Relaxed structures from a DFT study of Be on Ga's site at the perfect basal screw dislocation in GaN (P63mc)

They can include metastable forms and reference structures, such as a clean host or a free molecule. Learned potentials proposed many of the starting structures, and made any amorphous part.

The defect in the dipole's cell (BeGa287N288, charge -1), relaxed in r2SCAN:
576
Lattice="16.6421 -15.5336 1.5917 16.5744 15.5336 -1.592 0 0 12.7345" pbc="T T T"
N 23.267 7.44 -0.69
Ga 10.365 8.086 -0.626
N 12.205 7.449 -0.474
Ga 21.435 8.087 -0.517
N 21.434 10.043 -0.496
Ga 12.206 10.681 -0.49
N 21.431 4.877 -0.406
Ga 12.219 5.5 -0.417
N 17.736 7.459 -0.408
Ga 15.896 8.094 -0.399
N 15.897 10.043 -0.402
Ga 17.735 10.682 -0.397
N 15.904 4.865 -0.313
Ga 17.742 5.508 -0.324
N 17.73 12.633 -0.323
Ga 15.889 13.272 -0.3
N 12.204 2.26 -0.183
Ga 21.419 2.924 -0.243
N 17.725 2.275 -0.135
Ga 15.895 2.915 -0.145
N 15.93 -0.319 0.138
Ga 17.761 0.329 0.114
N 21.453 -0.318 0.206
Ga 12.241 0.313 0.181
N 3.856 2.274 0.209
Ga 29.686 2.91 0.163
N 17.771 -2.903 0.324
Ga 15.931 -2.27 0.299
Ga 23.269 0.357 0.281
N 26.036 2.314 0.262
N 12.246 -2.923 0.39
Ga 21.469 -2.265 0.419
N 10.43 -0.328 0.377
Ga 10.413 -2.275 0.532
N 23.303 -2.888 0.627
Ga 7.608 2.902 0.563
N 7.613 4.851 0.612
Ga 26.076 5.446 0.581
N 10.405 -5.505 0.651
Ga 23.312 -4.84 0.654
N 27.012 -5.498 0.939
Ga 6.702 -4.858 0.936
Ga 24.21 8.068 0.879
N 6.689 -2.899 0.963
Ga 24.267 2.902 0.995
N 24.227 4.853 0.977
Ga 9.443 5.49 0.964
N 9.431 7.442 0.951
Ga 27.013 -2.238 1.052
N 20.499 7.461 1.089
Ga 13.133 8.091 1.124
N 13.134 10.039 1.108
Ga 20.503 10.677 1.112
N 28.847 -2.907 1.2
Ga 4.853 -2.274 1.174
N 27.032 -0.297 1.202
N 9.392 2.245 1.244
N 13.146 4.858 1.199
Ga 20.505 5.51 1.186
N 14.973 7.454 1.193
Ga 18.661 8.095 1.177
N 18.661 10.046 1.186
Ga 14.972 10.68 1.191
Ga 6.642 0.347 1.318
N 18.664 4.873 1.274
Ga 14.982 5.504 1.265
N 14.971 12.627 1.278
Ga 18.654 13.269 1.277
N 4.836 -0.321 1.39
Ga 28.844 0.329 1.411
N 20.47 2.275 1.388
Ga 13.136 2.911 1.399
Ga 18.651 2.922 1.435
N 32.53 -0.313 1.455
Ga 1.14 0.331 1.481
N 14.969 2.269 1.462
N 14.977 -13.256 1.72
N 18.688 -0.315 1.731
Ga 15.002 0.32 1.712
Ga 20.517 0.341 1.747
Ga 18.672 -12.612 1.752
N 13.176 -0.326 1.788
N 28.814 2.264 1.782
Ga 4.791 2.925 1.84
N 18.698 -10.661 1.912
Ga 15.003 -10.036 1.918
N 15.009 -2.911 1.907
Ga 18.696 -2.265 1.908
Ga 26.985 2.906 1.884
N 13.178 -10.674 1.987
Ga 20.533 -10.021 1.999
N 15.01 -8.082 1.992
Ga 18.695 -7.438 2.008
N 18.7 -5.488 1.999
Ga 15.008 -4.863 1.993
N 20.533 -2.901 2.011
Ga 13.171 -2.277 1.954
N 24.293 -0.311 2.026
Ga 9.445 0.314 1.96
N 6.587 2.24 2.026
N 20.536 -8.072 2.095
Ga 13.164 -7.461 2.055
N 13.172 -5.505 2.073
Ga 20.541 -4.852 2.072
N 9.468 -8.111 2.225
N 9.463 -2.911 2.165
Ga 24.251 -2.248 2.232
N 26.998 4.85 2.17
Ga 6.663 5.49 2.193
Ga 24.237 -7.445 2.302
N 24.244 -5.491 2.269
Ga 9.472 -4.866 2.256
N 7.635 -5.502 2.506
Ga 26.082 -4.846 2.516
Ga 7.64 -2.262 2.544
N 23.269 7.44 2.493
N 26.074 -2.898 2.607
N 10.388 4.849 2.597
Ga 23.28 5.48 2.575
Ga 10.364 8.087 2.557
N 12.205 7.45 2.709
Ga 21.434 8.087 2.665
N 21.434 10.043 2.687
Ga 12.208 10.674 2.696
N 3.919 -2.902 2.765
Ga 29.772 -2.265 2.82
N 7.686 -0.316 2.756
Ga 26.056 0.336 2.808
N 23.2 2.238 2.754
Ga 10.377 2.905 2.834
N 21.431 4.877 2.776
Ga 12.219 5.5 2.767
N 17.736 7.459 2.776
Ga 15.896 8.093 2.785
N 15.897 10.043 2.782
Ga 17.736 10.681 2.786
Ga 21.413 2.924 2.938
N 15.904 4.865 2.871
Ga 17.742 5.508 2.86
N 17.731 12.632 2.861
Ga 15.89 13.27 2.886
N 2.073 -0.314 3.047
N 29.781 -0.32 2.99
Ga 3.897 0.338 3.031
N 12.204 2.26 3.001
N 17.725 2.275 3.05
Ga 15.894 2.915 3.039
Ga 31.602 0.327 3.067
N 17.747 -13.256 3.32
Ga 15.906 -12.617 3.323
N 15.93 -0.318 3.321
Ga 17.76 0.328 3.298
N 21.446 -0.319 3.39
Ga 12.241 0.314 3.365
N 3.856 2.275 3.391
Ga 29.735 2.914 3.375
N 15.936 -10.667 3.497
Ga 17.769 -10.026 3.508
N 17.771 -2.903 3.508
Ga 15.931 -2.269 3.483
Ga 23.256 0.356 3.465
N 26.007 2.257 3.519
N 21.463 -10.657 3.592
Ga 12.251 -10.041 3.597
N 17.773 -8.075 3.593
Ga 15.93 -7.445 3.583
N 15.936 -5.493 3.587
Ga 17.774 -4.854 3.582
N 12.246 -2.923 3.573
Ga 21.466 -2.268 3.604
N 10.43 -0.328 3.561
N 12.242 -8.085 3.66
Ga 21.466 -7.441 3.702
N 21.471 -5.489 3.681
Ga 12.243 -4.874 3.67
Ga 10.413 -2.275 3.715
Ga 7.607 2.902 3.746
Ga 10.397 -7.466 3.802
N 10.404 -5.507 3.834
Ga 23.311 -4.844 3.839
N 23.301 -2.893 3.814
N 7.612 4.851 3.795
Ga 26.056 5.481 3.797
N 23.304 -8.09 3.872
N 27.011 -5.497 4.123
Ga 6.702 -4.856 4.118
N 6.689 -2.897 4.146
Ga 9.443 5.49 4.148
N 9.431 7.442 4.135
Ga 24.204 8.077 4.064
Ga 27.018 -2.258 4.244
Ga 24.228 2.902 4.206
N 24.223 4.853 4.162
N 20.499 7.461 4.273
Ga 13.133 8.089 4.308
N 13.135 10.036 4.294
Ga 20.503 10.677 4.296
N 28.852 -2.915 4.387
Ga 4.852 -2.274 4.357
N 27.034 -0.317 4.399
N 9.391 2.245 4.427
N 13.147 4.858 4.382
Ga 14.982 5.503 4.449
Ga 20.505 5.51 4.369
N 14.973 7.454 4.377
Ga 18.661 8.095 4.36
N 18.661 10.046 4.37
Ga 14.972 10.679 4.376
Ga 6.642 0.347 4.502
N 18.665 4.873 4.458
N 14.971 12.627 4.462
Ga 18.654 13.268 4.461
N 4.835 -0.321 4.574
N 32.533 -0.316 4.641
Ga 28.844 0.324 4.598
N 14.969 2.27 4.647
N 20.471 2.276 4.574
Ga 13.136 2.91 4.583
Ga 18.651 2.922 4.619
Ga 1.143 0.33 4.666
N 14.999 -13.26 4.909
Ga 18.671 -12.612 4.934
N 18.687 -0.315 4.916
Ga 15.002 0.32 4.896
Ga 20.514 0.341 4.933
N 13.176 -0.326 4.972
N 28.814 2.266 4.963
Ga 4.789 2.925 5.024
N 18.697 -10.661 5.095
Ga 15.012 -10.032 5.103
N 15.01 -2.91 5.091
Ga 13.171 -2.277 5.138
Ga 18.695 -2.265 5.092
Ga 9.444 0.314 5.144
Ga 26.985 2.908 5.126
N 13.181 -10.672 5.17
Ga 20.533 -10.021 5.182
N 15.01 -8.08 5.176
Ga 13.167 -7.451 5.242
Ga 18.695 -7.438 5.192
N 18.7 -5.488 5.183
Ga 15.01 -4.861 5.177
N 20.532 -2.901 5.196
N 24.293 -0.31 5.209
N 6.587 2.24 5.209
N 20.535 -8.072 5.279
N 13.173 -5.5 5.258
Ga 20.541 -4.852 5.257
N 9.463 -2.911 5.348
N 9.465 -8.094 5.414
Ga 9.473 -4.865 5.439
Ga 24.25 -2.249 5.417
N 26.996 4.853 5.356
Ga 6.662 5.489 5.377
Ga 24.236 -7.446 5.486
N 24.243 -5.493 5.454
N 7.633 -5.497 5.69
Ga 26.081 -4.851 5.702
Ga 7.639 -2.262 5.728
N 23.268 7.442 5.678
Ga 10.365 8.085 5.741
N 26.072 -2.904 5.795
N 10.388 4.848 5.781
Ga 23.277 5.484 5.766
N 3.919 -2.902 5.949
N 7.686 -0.316 5.94
N 23.203 2.243 5.944
N 12.206 7.449 5.893
Ga 21.433 8.088 5.85
N 21.434 10.044 5.871
Ga 12.208 10.675 5.881
Ga 29.773 -2.266 6.008
Ga 26.054 0.33 6.009
Ga 10.377 2.905 6.017
N 21.431 4.877 5.96
Ga 12.219 5.499 5.95
Ga 17.743 5.508 6.044
N 17.737 7.459 5.96
Ga 15.897 8.093 5.969
N 15.897 10.042 5.966
Ga 17.736 10.682 5.971
N 17.73 12.632 6.045
Ga 21.412 2.925 6.125
N 15.905 4.865 6.054
Ga 15.889 13.271 6.072
N 2.073 -0.315 6.232
N 29.78 -0.32 6.175
Ga 3.897 0.338 6.216
N 12.204 2.26 6.184
N 17.728 2.276 6.236
Ga 15.896 2.915 6.224
Ga 31.601 0.326 6.252
N 17.754 -13.258 6.506
Ga 15.919 -12.617 6.515
N 15.93 -0.318 6.505
Ga 12.241 0.313 6.548
Ga 17.761 0.329 6.483
N 21.447 -0.317 6.573
N 3.856 2.274 6.577
Ga 29.735 2.913 6.571
N 15.939 -10.667 6.682
Ga 17.772 -10.025 6.693
N 17.771 -2.902 6.693
Ga 15.932 -2.269 6.667
N 10.429 -0.328 6.745
Ga 23.259 0.354 6.655
N 26.009 2.252 6.726
N 21.463 -10.658 6.776
Ga 12.252 -10.037 6.784
N 12.241 -8.083 6.842
N 17.773 -8.075 6.777
Ga 15.931 -7.443 6.768
N 15.936 -5.492 6.771
Ga 17.774 -4.853 6.766
N 12.246 -2.921 6.757
Ga 21.466 -2.266 6.788
Ga 21.466 -7.44 6.886
N 21.471 -5.488 6.865
Ga 12.244 -4.87 6.856
Ga 10.412 -2.275 6.899
Ga 7.607 2.901 6.93
Ga 10.398 -7.458 6.993
N 10.404 -5.502 7.019
Ga 23.311 -4.843 7.024
N 23.3 -2.891 6.999
N 7.612 4.851 6.979
Ga 26.055 5.482 6.994
N 23.303 -8.091 7.056
Ga 24.204 8.078 7.249
N 27.012 -5.499 7.307
Ga 6.701 -4.854 7.303
N 6.689 -2.896 7.33
N 24.222 4.853 7.347
Ga 9.443 5.489 7.332
N 9.431 7.441 7.319
Ga 27.018 -2.257 7.433
Ga 24.231 2.901 7.408
Ga 4.852 -2.273 7.541
N 20.5 7.461 7.457
Ga 13.133 8.088 7.492
Ga 18.662 8.095 7.545
N 13.136 10.034 7.477
Ga 20.504 10.677 7.48
N 28.852 -2.915 7.573
N 27.034 -0.319 7.589
N 9.392 2.245 7.611
N 13.147 4.858 7.566
N 18.666 4.873 7.642
Ga 14.983 5.503 7.633
Ga 20.507 5.511 7.556
N 14.974 7.453 7.56
N 18.662 10.046 7.553
Ga 14.971 10.68 7.559
N 14.969 12.628 7.646
Ga 18.654 13.269 7.645
Ga 6.642 0.347 7.686
N 4.836 -0.321 7.758
N 32.53 -0.315 7.828
Ga 28.842 0.326 7.787
N 14.969 2.27 7.83
N 20.48 2.279 7.763
Ga 13.136 2.91 7.766
Ga 18.657 2.922 7.806
Ga 1.14 0.331 7.851
N 14.999 -13.26 8.093
Ga 18.672 -12.612 8.122
N 18.689 -0.313 8.1
Ga 15.002 0.32 8.08
Ga 20.518 0.343 8.119
N 28.812 2.266 8.147
N 13.176 -0.326 8.156
Ga 4.791 2.925 8.208
N 18.698 -10.661 8.28
Ga 15.013 -10.032 8.288
N 15.01 -2.91 8.275
Ga 13.171 -2.277 8.323
Ga 18.696 -2.264 8.276
Ga 9.445 0.314 8.328
N 13.182 -10.672 8.351
Ga 20.533 -10.021 8.367
N 15.01 -8.08 8.36
Ga 13.167 -7.452 8.429
Ga 18.695 -7.438 8.376
N 13.173 -5.5 8.442
N 18.7 -5.487 8.367
Ga 15.01 -4.861 8.361
Ga 20.541 -4.851 8.441
N 20.533 -2.899 8.381
N 24.295 -0.303 8.389
N 6.587 2.24 8.393
Ga 26.984 2.904 8.368
N 20.536 -8.072 8.463
N 9.463 -2.911 8.533
N 26.999 4.853 8.54
N 9.465 -8.093 8.598
N 24.242 -5.494 8.637
Ga 9.473 -4.865 8.625
Ga 24.253 -2.242 8.601
Ga 6.662 5.489 8.56
Ga 24.236 -7.446 8.67
N 7.633 -5.496 8.873
Ga 26.08 -4.852 8.886
Ga 7.64 -2.262 8.912
N 23.269 7.441 8.862
Ga 10.365 8.085 8.925
N 26.071 -2.908 8.979
N 10.388 4.848 8.964
Ga 23.285 5.482 8.957
Ga 21.436 8.087 9.035
N 3.919 -2.902 9.133
N 7.687 -0.316 9.124
N 23.229 2.255 9.141
N 21.434 4.879 9.145
Ga 12.219 5.499 9.134
N 12.206 7.449 9.077
N 17.736 7.459 9.143
N 15.897 10.043 9.149
N 21.434 10.043 9.055
Ga 12.208 10.673 9.063
Ga 29.77 -2.257 9.195
Ga 26.062 0.361 9.204
Ga 10.377 2.905 9.201
N 15.905 4.865 9.238
Ga 17.743 5.508 9.227
Ga 15.896 8.094 9.152
Ga 17.735 10.682 9.154
N 17.73 12.632 9.228
Ga 21.432 2.927 9.315
Ga 15.889 13.272 9.254
N 2.074 -0.315 9.415
N 29.773 -0.313 9.367
Ga 3.897 0.338 9.4
Ga 31.592 0.33 9.439
N 12.204 2.26 9.368
N 17.726 2.275 9.417
Ga 15.896 2.915 9.407
N 17.749 -13.257 9.692
Ga 15.909 -12.618 9.707
N 15.93 -0.318 9.689
Ga 12.241 0.314 9.732
Ga 17.761 0.329 9.666
N 21.453 -0.313 9.757
Ga 23.267 0.365 9.842
N 3.856 2.274 9.76
Ga 29.696 2.909 9.784
N 15.938 -10.667 9.867
Ga 17.77 -10.026 9.878
N 12.246 -2.923 9.941
N 17.771 -2.902 9.876
Ga 15.932 -2.269 9.851
N 10.43 -0.328 9.928
N 21.463 -10.658 9.96
Ga 12.253 -10.042 9.971
N 12.242 -8.086 10.025
N 17.773 -8.075 9.961
Ga 15.93 -7.445 9.953
N 15.936 -5.493 9.954
N 21.472 -5.488 10.048
Ga 12.243 -4.875 10.041
Ga 17.774 -4.853 9.95
Ga 21.47 -2.262 9.971
N 26.072 2.257 9.979
Ga 21.467 -7.439 10.07
Ga 10.413 -2.275 10.083
Ga 7.608 2.901 10.114
N 23.303 -8.091 10.24
Ga 10.397 -7.468 10.183
N 10.403 -5.508 10.204
Ga 23.312 -4.84 10.207
N 23.303 -2.888 10.182
N 7.613 4.851 10.163
Ga 26.077 5.44 10.205
Ga 24.212 8.068 10.433
N 27.011 -5.5 10.491
Ga 6.702 -4.856 10.489
N 6.689 -2.897 10.515
N 24.225 4.852 10.533
Ga 9.443 5.49 10.516
N 9.431 7.441 10.503
Ga 27.019 -2.257 10.613
Ga 24.311 2.897 10.6
N 20.499 7.461 10.64
Ga 4.852 -2.274 10.725
N 13.147 4.858 10.75
Ga 20.506 5.51 10.738
N 14.973 7.453 10.744
Ga 13.133 8.089 10.676
Ga 18.662 8.095 10.728
N 13.135 10.036 10.662
N 18.661 10.046 10.737
Ga 14.97 10.682 10.742
Ga 20.504 10.677 10.663
N 28.851 -2.92 10.755
N 27.038 -0.334 10.763
N 9.392 2.245 10.795
N 18.665 4.873 10.825
Ga 14.982 5.503 10.816
N 14.968 12.63 10.829
Ga 18.654 13.269 10.828
N 4.836 -0.321 10.941
Ga 6.642 0.347 10.869
N 20.475 2.277 10.94
Ga 13.136 2.91 10.95
N 32.532 -0.315 11.009
Ga 1.14 0.331 11.033
Ga 28.816 0.377 10.972
N 14.969 2.269 11.013
Ga 18.655 2.922 10.986
N 14.981 -13.258 11.283
Ga 18.672 -12.612 11.305
N 13.176 -0.326 11.339
N 18.69 -0.314 11.283
Ga 15.002 0.32 11.263
Ga 20.519 0.343 11.301
N 28.695 2.307 11.335
Ga 4.791 2.925 11.392
N 13.181 -10.672 11.537
N 18.698 -10.661 11.463
Ga 15.007 -10.035 11.474
N 15.01 -8.081 11.544
Ga 15.008 -4.864 11.545
N 15.009 -2.912 11.458
Ga 13.171 -2.277 11.506
Ga 18.697 -2.264 11.459
Ga 9.445 0.314 11.511
Be 27.013 2.933 11.5
Ga 20.533 -10.021 11.55
N 20.536 -8.072 11.646
Ga 13.163 -7.462 11.617
Ga 18.695 -7.438 11.56
N 13.172 -5.506 11.627
N 18.701 -5.487 11.55
Ga 20.541 -4.85 11.623
N 20.533 -2.899 11.562
N 24.301 -0.296 11.564
N 6.587 2.24 11.577
N 9.463 -2.911 11.716
N 27.002 4.736 11.72
Ga 6.663 5.49 11.744
N 9.469 -8.114 11.787
N 24.243 -5.494 11.82
Ga 9.473 -4.866 11.808
Ga 24.259 -2.233 11.782
Ga 24.236 -7.446 11.853
N 7.635 -5.502 12.057
Ga 26.08 -4.849 12.069
Ga 7.64 -2.262 12.096
N 10.388 4.848 12.148
Ga 23.28 5.48 12.131
N 26.071 -2.906 12.162
N 3.919 -2.902 12.316
N 7.686 -0.316 12.307
Ga 26.084 0.426 12.328
N 23.202 2.237 12.305
Ga 29.769 -2.254 12.367
Ga 10.377 2.905 12.384
N 29.774 -0.309 12.533
N 2.074 -0.315 12.598
Ga 3.897 0.338 12.583
Ga 31.595 0.333 12.616
N 17.75 -13.257 12.874
Ga 15.91 -12.618 12.884
N 15.938 -10.667 13.05
N 21.463 -10.658 13.143
Ga 17.77 -10.026 13.061
N 17.773 -8.075 13.144
Ga 15.93 -7.446 13.135
N 15.936 -5.493 13.138
Ga 17.774 -4.854 13.133
Ga 12.214 -10.077 13.152
N 12.236 -8.102 13.21
N 21.473 -5.488 13.232
Ga 12.243 -4.874 13.223
Ga 21.467 -7.439 13.253
N 23.303 -8.09 13.424
Ga 10.4 -7.465 13.359
